crystal & space group & system & functional & remark & result & observed \\
\hline
SiGe (110) surface & Fmmm & H-passivated thin film, t = 12.7 Å & DFT-HSE06 & - & computed band gap 1.2 eV & Si0.5Ge0.5 (alloy, amorphous): optical gap 1.45 eV (film, hydrogenated a-Si,Ge:H, about 50 at.% Ge, glow discharge, Tauc plot) \\
InAl5As6 & C2 & (100) surface, 18.3 Å film & DFT (LDA) & - & computed band gap 1.0 eV & - \\
Ge$_{2}$SbTe$_{4}$ (110) surface & C2/m & 7.8 Å thick film & r2SCAN+SOC & doubtful: it includes the strain energy of another functional's geometry & surface energy 0.2 J/m² & - \\
NbPd$_{2}$ (010) surface & Immm & 5.9 Å thick film & HSE03 & - & density of states within about 0.2 eV of the Fermi level 0.824 states/eV per atom & - \\
Cd4Pt4Si3Ge & Pm & - & WC & - & density of states within about 0.4 eV of the Fermi level 0.321 states/eV per atom & - \\
Ge3 S1 Se1 Te1 & #1 & neutral point defect Li_i, 36-atom host supercell & DFT-HSE06 & - & computed widest gap near the Fermi level 0.848 eV; computed gap between filled and empty levels 0.000 eV & - \\
Ti$_{2}$MoSb (110) surface & P4/mmm & 7.2 Å thick film & r2SCAN+SOC & - & surface energy 1.4 J/m² & - \\
LaIrCoSi2 & I-4m2 & neutral Co vacancy, 25-atom cell & DFT-r2SCAN & - & density of states within about 0.4 eV of the Fermi level 0.467 states/eV per atom & - \\